Calculations on AsS3F (Pc) with HSE06+D3 yield a crystallographic density D_x of 2.486 g cm⁻³, an average nearest-neighbor distance of 1.902 Å, a length of lattice vector a of 6.005 Å, a b lattice parameter of 6.576 Å, a unit-cell parameter c of 7.519 Å and a conventional-cell β of 121.2 °. With PBEsol+DMFT, we obtain for β1-trinickel silicide (under biaxial strain of -2% in the (110) plane) a largest local d moment surviving at long times in the paramagnet of 0.074 μB, a largest instantaneous d-electron local moment of 0.999 μB and a ratio of the quasiparticle effective mass to the band mass of 1.456. Calculations on V3Cr3Ge2 (R32) (under biaxial strain of +0.8% in the (0001) plane) with r2SCAN meta-GGA yield a length of lattice vector a of 6.598 Å, a unit-cell parameter c of 7.981 Å, a crystallographic density D_x of 7.518 g cm⁻³, an average nearest-neighbor distance of 2.388 Å, a shortest Cr nearest-neighbour distance of 2.323 Å and a distance from Cr to its farthest first-shell neighbor of 2.873 Å. With DFT (PBEsol), we obtain for CaInCl6 (Fm-3m) a formation energy per atom of -1.30 eV/atom.